Relaxed structures from a DFT study of these cases:
- bulk tetragonal (P4mm) PbZr0.5Ti0.5O3; ordered alloy, stress-free
- bulk fcc Rh; stress-free
- a shorted capacitor of tetragonal (P4mm) PbZr0.5Ti0.5O3 (001) between Rh(001) electrodes; 16 cation planes thick, ending in (Zr,Ti)O2 below and PbO above, ordered alloy, fcc Rh strained to fit the film, single domain

They can include metastable forms, forms that only their symmetry keeps from distorting, and reference structures, such as a clean host or a free molecule. Many lattices were held, and may come from another functional. Learned potentials proposed many of the starting structures, and made any amorphous part.

A periodic stack of film and electrode (48 O, 16 Pb, 25 Rh, 8 Ti and 8 Zr atoms), relaxed in r2SCAN+rVV10 with its third lattice vector free:
105
Lattice="5.6398 0 0 0 5.6398 0 -1.128 2.2559 45.1158" pbc="T T T"
Pb 0.003 0.008 0.021
Pb 2.824 2.824 0.018
O 1.36 1.452 1.592
O 4.274 1.465 1.591
O 1.377 4.18 1.59
O 4.286 4.195 1.59
Zr 2.823 5.646 1.926
Ti 0.004 2.828 1.968
O 0.004 2.837 3.724
O 2.824 5.657 3.904
Pb 2.824 2.837 4.285
Pb 0.004 5.657 4.285
O 1.366 1.475 5.845
O 4.282 1.475 5.845
O 1.366 4.198 5.845
O 4.282 4.198 5.846
Ti 0.004 2.837 6.227
Zr 2.824 5.657 6.17
O 0.004 2.837 7.982
O 2.824 5.657 8.156
Pb 2.824 2.837 8.541
Pb 0.004 5.657 8.541
O 1.366 1.475 10.099
O 4.282 1.475 10.099
O 1.366 4.198 10.099
O 4.282 4.198 10.099
Zr 2.824 5.657 10.421
Ti 0.004 2.837 10.481
O 0.004 2.837 12.236
O 2.824 5.657 12.408
Pb 2.824 2.837 12.795
Pb 0.004 5.657 12.795
O 1.366 1.475 14.353
O 4.282 1.475 14.353
O 1.366 4.198 14.353
O 4.282 4.198 14.353
Ti 0.004 2.837 14.735
Zr 2.824 5.657 14.675
O 0.004 2.837 16.489
O 2.824 5.657 16.663
Pb 2.824 2.837 17.049
Pb 0.004 5.657 17.049
O 1.366 1.475 18.607
O 4.282 1.475 18.608
O 1.366 4.198 18.607
O 4.282 4.198 18.608
Zr 2.824 5.657 18.93
Ti 0.004 2.837 18.989
O 0.004 2.837 20.744
O 2.824 5.657 20.917
Pb 2.824 2.837 21.3
Pb 0.004 5.657 21.3
O 4.282 1.475 22.844
O 1.366 1.475 22.86
O 1.366 4.198 22.87
O 4.282 4.198 22.855
Ti 0.004 2.837 23.236
Zr 2.824 5.657 23.185
O -0.018 2.827 24.991
O 2.856 5.692 25.175
Pb 2.828 2.838 25.539
Pb -0.013 5.675 25.539
O 1.373 4.221 27.012
O 1.371 1.488 27.068
O 4.273 1.486 27.131
O 4.278 4.223 27.091
Ti 0.007 2.853 27.432
Zr 2.81 5.664 27.423
O 0.154 2.98 29.182
O 2.681 5.623 29.475
Pb 2.615 2.773 29.842
Pb -0.071 5.43 29.851
Rh 2.817 5.598 31.47
Rh 3.927 3.439 32.346
Rh 1.695 2.115 32.36
Rh 0.657 4.48 32.36
Rh -0.668 6.714 32.356
Rh -0.009 2.775 34.29
Rh 2.262 3.919 34.321
Rh 4.496 5.044 34.318
Rh 1.142 6.147 34.315
Rh 3.373 7.283 34.311
Rh 1.688 2.218 36.326
Rh 3.95 3.35 36.344
Rh 0.561 4.468 36.34
Rh 2.819 5.601 36.344
Rh -0.566 6.728 36.336
Rh 2.266 3.943 38.342
Rh 1.111 6.145 38.33
Rh 3.418 7.277 38.333
Rh -0.03 2.801 38.356
Rh 4.51 5.035 38.415
Rh 1.701 2.215 40.072
Rh 3.898 3.336 40.485
Rh 0.583 4.41 40.469
Rh 2.808 5.666 40.485
Rh -0.504 6.748 40.474
O 3.467 3.409 42.501
O 0.523 4.01 42.499
O 2.864 6.107 42.505
O -0.073 6.706 42.491
Zr 1.696 2.246 42.771
Ti 4.516 5.066 42.879
O 4.518 5.069 44.631
O 1.696 2.253 44.733

A periodic stack of film and electrode (48 O, 16 Pb, 25 Rh, 8 Ti and 8 Zr atoms), relaxed in r2SCAN+rVV10 with its third lattice vector free:
105
Lattice="5.6398 0 0 0 5.6398 0 -1.128 2.2559 44.7365" pbc="T T T"
O 1.344 1.454 1.478
O 4.312 1.481 1.531
O 1.374 4.124 1.506
O 4.341 4.157 1.566
Zr 2.826 5.634 1.79
Ti 0.026 2.805 2.011
O 0.063 2.787 3.754
O 2.827 5.634 3.796
Pb 2.862 2.8 4.219
Pb 0.05 5.624 4.219
O 1.41 1.438 5.79
O 4.327 1.438 5.778
O 1.41 4.161 5.784
O 4.327 4.161 5.772
Zr 2.869 5.62 6.085
Ti 0.049 2.8 6.155
O 0.049 2.8 7.914
O 2.869 5.62 8.072
Pb 2.869 2.8 8.455
Pb 0.049 5.62 8.455
O 1.41 1.438 10.019
O 4.327 1.438 10.019
O 1.41 4.161 10.019
O 4.327 4.161 10.019
Zr 2.869 5.62 10.333
Ti 0.049 2.8 10.394
O 0.049 2.8 12.152
O 2.869 5.62 12.323
Pb 2.869 2.8 12.701
Pb 0.049 5.62 12.701
O 1.41 1.438 14.266
O 4.327 1.438 14.267
O 1.41 4.161 14.266
O 4.327 4.161 14.267
Ti 0.049 2.8 14.644
Zr 2.869 5.62 14.58
O 0.049 2.8 16.402
O 2.869 5.62 16.571
Pb 2.869 2.8 16.949
Pb 0.049 5.62 16.949
O 1.41 1.438 18.514
O 4.327 1.438 18.514
O 1.41 4.161 18.514
O 4.327 4.161 18.514
Zr 2.869 5.62 18.828
Ti 0.049 2.8 18.891
O 0.049 2.8 20.648
O 2.869 5.62 20.818
Pb 2.869 2.8 21.195
Pb 0.049 5.62 21.195
O 1.41 1.438 22.76
O 4.327 1.438 22.762
O 1.41 4.161 22.758
O 4.327 4.161 22.76
Ti 0.049 2.8 23.136
Zr 2.869 5.62 23.074
O 0.049 2.8 24.892
O 2.869 5.62 25.066
Pb 2.869 2.8 25.439
Pb 0.049 5.62 25.438
O 4.33 1.443 26.95
O 1.41 1.425 27.011
O 4.346 4.168 26.992
O 1.432 4.148 27.059
Zr 2.883 5.624 27.322
Ti 0.044 2.793 27.381
O -0.014 2.709 29.136
O 3.037 5.7 29.315
Pb 2.857 2.834 29.619
Pb 0.051 5.698 29.656
O 1.385 4.228 31.034
O 1.56 7.178 31.12
O 4.26 4.007 31.227
O 4.552 6.905 31.453
Ti 0.134 2.86 31.616
Zr 2.865 5.594 31.556
Rh -0.762 6.8 33.511
Rh 1.485 2.314 33.98
Rh 3.781 3.421 33.966
Rh 0.396 4.58 33.952
Rh 2.651 5.705 34.111
Rh -0.17 2.88 35.934
Rh 4.366 5.146 35.932
Rh 2.09 3.991 35.956
Rh 0.931 6.282 35.963
Rh 3.237 7.396 35.968
Rh 2.667 5.7 37.947
Rh 1.537 2.32 38.007
Rh 3.795 3.446 37.967
Rh 0.414 4.573 37.972
Rh -0.718 6.831 37.966
Rh 4.356 5.136 39.929
Rh -0.129 2.85 40.014
Rh 2.074 3.999 40.018
Rh 1.005 6.262 39.976
Rh 3.234 7.429 39.99
Rh 3.761 3.444 41.945
Rh 2.658 5.757 41.915
Rh 0.42 4.537 41.989
Rh -0.664 6.834 41.957
Rh 1.56 2.337 42.436
O 4.397 5.123 43.192
O 1.795 7.811 44.38
Pb 4.454 2.256 44.671
Pb 1.707 5.108 44.676
